LAK gives D023-ZrGa₃ (I4/mmm) (r2SCAN structure) a ballistic conductance per unit area across the (001) plane of 0.291 ×10¹⁵ S/m², a ballistic conductance per unit area across the (100) plane of 0.447 ×10¹⁵ S/m², a ballistic conductance per unit area across the (110) plane of 0.451 ×10¹⁵ S/m², a ballistic conductance per unit area across the (101) plane of 0.444 ×10¹⁵ S/m² and a ballistic conductance per unit area across the (111) plane of 0.448 ×10¹⁵ S/m².
PBEsol predicts that LuPtSi (lutetium platinum silicide) (Pnma) (r2SCAN structure, axes b < a < c) has a ballistic conductance per unit area across the (001) plane of 0.355 ×10¹⁵ S/m², a ballistic conductance per unit area across the (100) plane of 0.392 ×10¹⁵ S/m², a ballistic conductance per unit area across the (010) plane of 0.602 ×10¹⁵ S/m², a ballistic conductance per unit area across the (110) plane of 0.544 ×10¹⁵ S/m², a ballistic conductance per unit area across the (101) plane of 0.374 ×10¹⁵ S/m² and a ballistic conductance per unit area across the (011) plane of 0.560 ×10¹⁵ S/m².
HSE06 predicts that intermetallic TiNi₂Cu (Pmmn) (with the a axis shorter than b) (remark: not checked against measurements) has a ballistic conductance per unit area across the (001) plane of 0.423 ×10¹⁵ S/m², a ballistic conductance per unit area across the (100) plane of 0.747 ×10¹⁵ S/m², a ballistic conductance per unit area across the (010) plane of 0.753 ×10¹⁵ S/m², a ballistic conductance per unit area across the (110) plane of 0.704 ×10¹⁵ S/m², a ballistic conductance per unit area across the (101) plane of 0.604 ×10¹⁵ S/m² and a ballistic conductance per unit area across the (011) plane of 0.559 ×10¹⁵ S/m².
PBEsol gives HP-LaPdSn (r2SCAN structure) a ballistic conductance per unit area across the (0001) plane of 0.228 ×10¹⁵ S/m², a ballistic conductance per unit area across the (101̄0) plane of 0.114 ×10¹⁵ S/m², a ballistic conductance per unit area across the (112̄0) plane of 0.115 ×10¹⁵ S/m² and a ballistic conductance per unit area across the (101̄1) plane of 0.217 ×10¹⁵ S/m².